Computed values

Within BEEF-vdW, AlCu4Zn (C2/m) is found to have a formation enthalpy of -0.1 eV per atom.
half-Heusler YPdSb (F-43m) was studied in PET-OMAD-S+D3(BJ) (machine-learned potential), where its formation enthalpy equals -1.2 eV per atom.
Within r2SCAN-L, AlNNb2 (P63/mmc) is found to have a formation enthalpy of -0.8 eV per atom.
Within LAK, O6Ra2SnZr (Fm-3m) is found to have a formation enthalpy of -3.0 eV per atom.
Within vdW-DF2, Ge3S5Se (R3) is found to have a formation enthalpy of -0.2 eV per atom.
Within r2SCAN+D3(BJ)-ATM, TeCl (C2/m) is found to have a formation enthalpy of -0.5 eV per atom.
Within r2SCAN, Al3CoIr2 (P-3m1) is found to have a formation enthalpy of -0.9 eV per atom.
Ag2SSnTe3Zn (Cm) was studied in HSE06 (remark: doubtful: it includes the strain energy of another functional's geometry), where its formation enthalpy equals -0.3 eV per atom.
Within PBEsol, CaPdBi (F-43m) is found to have a formation enthalpy of -0.7 eV per atom.
SnAs (C2/m) was studied in optB88-vdW, where its formation enthalpy equals -0.1 eV per atom.
B6InTi2 (R-3m) was studied in SCAN (remark: doubtful: it includes the strain energy of another functional's geometry), where its formation enthalpy equals -0.4 eV per atom.
Au4HfMn (C2/m) was studied in r2SCAN+rVV10, where its formation enthalpy equals -0.5 eV per atom.
Within LDA, CdPbSe2 (R3m) is found to have a formation enthalpy of -0.4 eV per atom.
Within SCAN+rVV10, La3MgO (Pm-3m) is found to have a formation enthalpy of -1.4 eV per atom.
Within PET-MAD-S 1.6 (machine-learned potential), Hf2MgSn (P4/mmm) is found to have a formation enthalpy of -0.2 eV per atom.
Au2GaO6Sc (P2/m) was studied in MS2 (remark: doubtful: it includes the strain energy of another functional's geometry), where its formation enthalpy equals -1.3 eV per atom.
Within HSE06, AgLiP2Sr2 (P-6m2) (remark: doubtful: it includes the strain energy of another functional's geometry) is found to have a formation enthalpy of -1.0 eV per atom.
Within LDA, KZn2Cd2As3 (R-3m) is found to have a formation enthalpy of -0.2 eV per atom.
Within PBEsol, MgPb2SSe2 (Imm2) is found to have a formation enthalpy of -0.8 eV per atom.
Within r2SCAN, NaMg2InSe4 (I-42m) is found to have a formation enthalpy of -1.2 eV per atom.
Within r2SCAN+rVV10, ORa4S3 (C2/m) is found to have a formation enthalpy of -2.3 eV per atom.
CdCu2PbSTe3 (Cm) was studied in SevenNet-0 (machine-learned potential), where its formation enthalpy equals -0.2 eV per atom.
Cl6IrNaRb2 (Fm-3m) was studied in vdW-DF3-opt2, where its formation enthalpy equals -1.6 eV per atom.
Within AM05, trimanganese silicide (Pm-3n) is found to have a formation enthalpy of -0.4 eV per atom. Measurements on Mn3Si (Fm-3m) find a formation enthalpy of -25.6 kcal/mol, or -0.278 eV/atom (298 K).